UZrC<sub>2</sub> [R-3m] by r2SCAN -> formation energy from the elements -0.63 eV atom⁻¹
AsTe<sub>4</sub>I [P3m1] by r2SCAN+rVV10 -> formation energy from the elements -0.01 eV atom⁻¹